DFT results

compound & symmetry & case & method & remark & result \\
\hline
cubic BaZrO$_{3}$ & Pm$\bar{3}$m, cubic & +0.75% [001]/[110] shear strain & PBE & doubtful & direction-averaged hole mass m$_{h}$ (harmonic mean) 1.230 m_e \\
CdZnSSe & Pmm2, orthorhombic & biaxial ε$_{∥}$ = +2.25%, (100) plane & PBEsol & - & largest Cd–ligand distance in the first coordination shell 2.632 Å; lattice strain perpendicular to the (100) planes -1.864 % \\
B2 TiPt & Pm-3m & - & PBE & - & density of states within about 0.2 eV of the Fermi energy 1.407 states/eV per atom; mean Fermi velocity ⟨v$_{F}$⟩ 3.930 10⁵ m/s \\
Sr$_{2}$TaSnO$_{6}$ & P4/mmm, tetragonal & - & PBEsol & doubtful & density of states within about 0.2 eV of the Fermi energy 0.127 states/eV per atom \\
bcc Ag & - & - & LDA & - & mean Fermi velocity ⟨v$_{F}$⟩ 13.93 10⁵ m/s \\
RhCu & R-3m & - & MACE-MPA-0 (machine-learned potential) & - & mean atomic volume 13.3 Å³/atom \\
TiWRuAl$_{2}$ & I4mm, tetragonal & ε_[100] = -1%, uniaxial & r²SCAN & doubtful & energy difference ΔE with respect to the unstrained lattice 0.226 meV atom⁻¹ \\
Fe4GeSi3 & R3 & +1% biaxial strain in the (0001) plane & PBE & doubtful: the gap is so narrow that the bands may be crossed or inverted & calculated band-gap energy 0.12 eV \\